Computed values

## amorphous indium gallium zinc oxide with an atomic ratio of In:Ga:Zn = 1:4:1, Ga atom (bonded to 5 O at 1.86 to 2.07 Å), pristine structure from quench run 7
r2SCAN results
remark: such values missed their lab check; a learned potential made the glass
quadrupole coupling C_Q of ⁷¹Ga: -14.3 MHz
field-gradient asymmetry η: 0.47

## amorphous Ga2O3, Ga atom (bonded to 4 O; 3.67 Å from the defect) at interstitial H (charge +1; as a hydroxyl; nearest metals Ga at 2.3 Å, Ga at 2.6 Å, Ga at 2.7 Å, Ga at 2.7 Å and Ga at 2.9 Å)
LAK on r2SCAN geometries results
remark: such values missed their lab check; a learned potential made the glass; the sign means little, as η is near 1
quadrupole coupling C_Q of ⁷¹Ga: 20.5 MHz